Calculated properties

crystal, space group, functional, result
LaMgAu2Zn, I-4m2, DFT-r2SCAN, "electrons per atom (filled shells, Zn 3d) 10; band centre from the Fermi level (filled shells, Zn 3d) -7.49 eV"
CeMn(PO4)2, P-3m1, r²SCAN+U, effective density of valence states at 300 K 3.6e+20 per cm³; distance to the next valence band of its spin 0.00 eV; distance to the valence top of the other spin 0.96 eV
KAgCd2Cl6, C2/c, r²SCAN+rVV10, energy above hull 105 meV/atom; cohesive energy 2.83 eV/atom; density 3.42 g/cm³
La2Mg4RhPt, Amm2, DFT-r2SCAN, unscreened plasma energy of free electrons 3.26 eV; least unscreened plasma energy over polarisations 2.35 eV; lowest plasmon 11.37 eV; plasmonic quality −ε1/ε2 at 633 nm 0.01; sunlight absorbed by an opaque piece 41 %; daylight through a 10 nm film 24 %
CrRhO4, Cmmm, r²SCAN+U, interband ε2 (3 eV) 5.8; interband ε2 (5 eV) 7.8
W11MoO36, Pmmm, DFT-r2SCAN, energy above hull 53 meV/atom; cohesive energy 6.31 eV/atom; density 6.24 g/cm³; formation energy with spin-orbit coupling -2.227 eV/atom
La2VN2, C2/m, DFT-r2SCAN, mean Bader charge (La) 1.35 e; mean Bader charge (V) 0.76 e; mean Bader charge (N) -1.73 e
Ta3V8Au, P3m1, DFT-r2SCAN, states at the Fermi level per eV per atom of its element (Ta 5d) 0.66; states at the Fermi level per eV per atom of its element (V 3d) 0.91; states at the Fermi level per eV per atom of its element (Au 5d) 0.27
MgFe5Rh6, Immm, DFT-r2SCAN, magnetisation 1.61 T; spin polarisation at Fermi level -72 %
LaRuGeO, P4/nmm, r²SCAN+rVV10, bulk modulus 96 GPa
Mg6GaAl2, C2/c, DFT-r2SCAN, volume 20.5 Å³/atom
RaRuF6, R-3m, DFT-r2SCAN, hole mass (in the ab plane) 26 m_e; hole mass (along c) 26 m_e